Simulation summary

[ωB97M-V//r2SCAN+rVV10] β-Si3N4(0001) with 6.0 surface NH2 and 6.0 surface NH species per square nanometre, reaction N-MoF5* + NH3 + NH3 → N-MoF4(NH2)* + NH3·HF (co-reactant's ligand exchange; following N-H* + MoF6 → N-MoF5* + HF; the grafted Mo is bonded to one N of the surface; one surface proton has also moved), slab model with a 1.50 nm² lateral cell (remark: r2SCAN+rVV10 missed its lab check on barriers; the relay never takes the proton): E_act, greatest rise from an energy minimum to a first-order saddle point = 0.75 eV
[HSE06-D3(BJ)//r2SCAN+rVV10] Ge(001)-(2×1) with no spectator adsorbates around the reaction site, reaction NH2* → NH* + H* (decomposition of an adsorbed fragment; the group's H moves to a surface Ge atom that is three or more bonds from its site, and its N atom bonds to a surface Ge atom that is bonded to its site) at the two atoms of one dimer (Ge-NH2 and Ge-H), slab model with a 2.56 nm² lateral cell (remark: r2SCAN+rVV10 missed its lab check on barriers): E_act = 2.15 eV, reverse activation energy from an intermediate = 1.39 eV
[r2SCAN+rVV10] a-SiO2 surface, OH coverage 4.1 nm⁻², etch step (*O)3SiF + HF(g) + HF(g) → (*O)2SiF2 + *OH + HF(g) (HF breaking the Si-O back bond, with a second HF as the proton's relay), Si site with initial d(Si–F) = 1.59 Å and d(Si–O) = 1.60, 1.62, 1.63 Å, 1.45 nm² supercell (remark: this method missed its lab check on barriers; a higher saddle may lie on the way; one patch of a glass that a learned potential made; one site of one small amorphous model; the reference surface relaxed to a lower form; the surface is metastable, as it has a lower form): activation barrier relative to the adsorbed state = 1.06 eV, TS energy relative to separated reactants = -0.16 eV, reverse barrier from the adsorbed products = 1.45 eV
[ωB97M-V//r2SCAN+rVV10 with a CCSD(T) cluster correction] otherwise H-covered diamond(001)-2×1, reaction Br* + H* → HBr(g) (recombinative desorption) at the two atoms of one dimer (C-Br and C-H), slab model with a 1.01 nm² lateral cell (remark: r2SCAN+rVV10 missed its lab check on barriers; a higher saddle may lie on the way; a lower path may exist; the products lie above the transition state; the saddle covers only part of the step; the saddle may be that of another motion; the surface rearranged as it relaxed): E_act = 2.91 eV, energetic span δE, max(Ej − Ei) with state j after state i, desorption included = 3.22 eV
[rev-vdW-DF2//r2SCAN+rVV10] hydroxylated wurtzite ZnO(10-10), with 3.0 terminal OH, 3.0 bridging OH and 3.0 H2O per nm², etch step *Zn + *OH + HF(g) + HF(g) → *Zn-F + HF(g) + H2O(g) (HF turning OH into H2O, with a second HF as the proton's relay), simulation box with 1.34 nm² in-plane area (remark: not checked against measurements; a barrierless path may exist; a higher saddle may lie on the way; the saddle covers only a later part of the step): barrier height above the first point on the reaction path = 0.13 eV, barrier height relative to the separated reactants = -1.28 eV, maximum energy increase from any state to any later state along the reaction path, counting desorption = 1.24 eV
[RPBE//r2SCAN+rVV10] amorphous-phase AlOF, ligand transfer F* + CCl4 → Cl* + CFCl3, which hands Cl to a top Al atom (originally bonded to 4 F and 2 O), periodic surface cell, 1.39 nm² in area (remark: r2SCAN+rVV10 missed its lab check on barriers; a higher saddle may lie on the way; one site of one small amorphous model; the starting site has a lower form): activation barrier relative to the adsorbed state = 1.41 eV, TS energy relative to separated reactants = 1.73 eV, reverse activation energy from an intermediate = 0.05 eV
[rev-vdW-DF2//r2SCAN+rVV10] dimer-reconstructed Si(100)-(2×1) surface with each dimer atom capped by one Br, etch step (*Si)2SiBr2 + HBr(g) → (*Si)SiBr3 + *SiH (HBr breaking the Si-Si back bond; once the site has reacted with 1 Br2), periodic surface cell, 1.18 nm² in area (remark: r2SCAN+rVV10 missed its lab check on barriers; a higher saddle may lie on the way; a lower path may exist; includes the strain of a crowded layer; one ligand starts as a bridge to another atom; other bonds change too; the saddle covers only a later part of the step): activation barrier relative to the adsorbed state = 2.31 eV, TS energy relative to separated reactants = 2.13 eV, overall activation barrier (maximum energy increase from any state to a subsequent one) = 2.31 eV
[HSE06-D3(BJ)//r2SCAN+rVV10] monoclinic-phase HfO2(-111) with no adsorbates, reaction SiMe2(NMe2)2 → SiMe2(NMe2)* + NMe2* (dissociative adsorption), slab model with a 1.31 nm² lateral cell (remark: r2SCAN+rVV10 missed its lab check on barriers): activation barrier relative to the adsorbed state = 0.48 eV, reverse reaction barrier = 0.52 eV, effective energy barrier (largest climb from any state to any later state on the path) = 0.48 eV
[rev-vdW-DF2//r2SCAN+rVV10] fivefold-coordinated site on ScF3(100), ligand transfer F* + SiCl(CH3)3 → Cl* + SiF(CH3)3, which hands Cl to a top Sc atom (originally bonded to 5 F), periodic surface cell, 1.62 nm² in area (remark: r2SCAN+rVV10 missed its lab check on barriers): activation barrier relative to the adsorbed state = 0.81 eV, TS energy relative to separated reactants = -0.08 eV, reverse barrier from the adsorbed products = 0.85 eV
[r2SCAN+rVV10] amorphous phase of CaMgSi2O6, reaction Ca-O + NH3 → Ca-NH2 + H-O of one molecule with one Ca-O bond, d(Ca–O) = 2.31 Å, site selected for a low-lying TS and product, Ca attacked (6 O neighbours), O leaving (1 Si + 2 Ca, at 108° and 132° to the bond) (remark: barely checked against measurements; a learned potential made the glass; other bonds change too; probably about 0.2 eV too low, to judge by coupled cluster on molecules; the search is unsure in glasses with a metal; includes the molecule's move from another atom, where it may react more easily; the attacked bond doesn't fully break): ETS − E(lowest state of the molecule beside the bond) = 1.09 eV
[r2SCAN+rVV10] CoCl2 (10-14) with one CoCl2 unit added, ligand transfer Cl* + Hacac → acac* + HCl, which hands acac to the added Co atom (originally bonded to 4 Cl), periodic surface cell, 1.49 nm² in area (remark: this method missed its lab check on barriers; a higher saddle may lie on the way): activation barrier relative to the adsorbed state = 0.72 eV, TS energy relative to separated reactants = -0.83 eV, reverse barrier from the adsorbed products = 0.26 eV, highest overall barrier between any state and a later state, with the desorption step counted = 0.77 eV
[HSE06-D3(BJ)//r2SCAN+rVV10] unpassivated GaSb(110) surface, etch step (*Sb)2(*SbF)GaF → the surface without it + GaF(g) (GaF leaving; once the site has reacted with 1 F2), periodic surface cell, 1.58 nm² in area (remark: not checked against measurements; it's only for a move to another site; the saddle may be that of another motion): E_act = 1.93 eV, reverse barrier from the adsorbed products = 0.94 eV, highest overall barrier between any state and a later state, with the desorption step counted = 2.01 eV
[RPBE//r2SCAN+rVV10] adsorbate-free AlAs(001)-c(4×4)β, reaction In(CH3)3(g) → In(CH3)2* + CH3* (dissociative adsorption) at the two atoms of one dimer (bare As and bare As), site on the central dimer of its block, 1.28 nm² cell (remark: r2SCAN+rVV10 missed its lab check on barriers; other bonds change too; the saddle covers only part of the step): energy barrier relative to the adsorbed reactants = 1.08 eV, ETS relative to the separated reactants = 1.30 eV
[HSE06-D3(BJ)//r2SCAN+rVV10] (100)-oriented Si0.5Ge0.5 with a 2×1 surface whose dimer atoms each carry one H, etch step (*Si)Ge(OH)3 + H2O(g) + H2O(g) → *SiH + Ge(OH)4(g) + H2O(g) (H2O breaking the last Ge-Si back bond, with a second H2O as the proton's relay; once the site has reacted with 2 H2O), at the germanium atom originally bound to oxygen at 1.78, 1.79 and 1.80 Å and to silicon at 2.40 Å, with the 2.40 Å bond being cleaved, 1.22 nm² slab model (remark: r2SCAN+rVV10 missed its lab check on barriers; one random arrangement of the alloy; the relay never takes the proton): activation barrier relative to the adsorbed reactants = 2.04 eV, barrier height relative to the separated reactants = 1.10 eV
[RPBE//r2SCAN+rVV10] adsorbate-free Re(0001), etch step CHF3(g) → CHF2 (on 3 Re) + F (on 1 Re) (CHF3 breaking its C-F bond), periodic surface cell, 1.05 nm² in area (remark: not checked against measurements; a lower path may exist): activation barrier relative to the adsorbed state = 1.43 eV, TS energy relative to separated reactants = 1.63 eV, Ea,rev = 1.35 eV, overall activation barrier (maximum energy increase from any state to a subsequent one) = 1.63 eV
[r2SCAN+rVV10] a-Si2N2O slab carrying 1.7 NH2, 3.4 OH and 3.4 NH per nm² of surface, etch step (*N)(*O)2SiF + H2O(g) → (*N)(*O)SiF(OH) + *OH (H2O breaking the Si-O back bond), reacting Si with initial Si–F 1.59 Å, Si–O 1.62 and 1.62 Å and Si–N 1.70 Å, 1.62 Å bond cleaved, 1.18 nm² supercell (remark: this method missed its lab check on barriers; its edge-sharing tetrahedra may be unusually reactive; one patch of a glass that a learned potential made; one site of one small amorphous model; the surface is metastable, as it has a lower form): activation barrier relative to the adsorbed reactants = 1.55 eV, barrier height relative to the separated reactants = 0.71 eV, activation energy of the reverse reaction = 0.94 eV